Simulation summary

With hybrid DFT (HSE06), we obtain for Nb2 Pd1 (space group I4/mcm) (biaxially strained by -2.4% in the (001) plane) (remark: without LO-TO splitting) a highest zone-center phonon frequency of 300 cm-1.